[PBEsol+D3(BJ)-ATM] In2Al2SbAs3 (P-4m2): formation energy = -0.17 eV per atom
[r2SCAN] Ir2SrP2 (P3221, no. 154): formation energy = -1.04 eV per atom
[rVV10] ScAs3Se6 (R3m, no. 160): formation energy = -0.49 eV per atom
[PBEsol] PdScAs (F-43m, no. 216): formation energy = -1.07 eV per atom
[vdW-DF] LaCaNaF6 (P3, no. 143): formation energy = -4.23 eV per atom
[HSE06] ordered Sn0.5Ge0.25Si0.25As (I-42m, no. 121): formation energy = 0.19 eV per atom
[r2SCAN] Zr3NbTi4Ge4 (Amm2): formation energy = -0.75 eV per atom
[PET-OMat-S (machine-learned potential)] AlW2HfN4 (P3m1, no. 156): formation energy = -0.62 eV per atom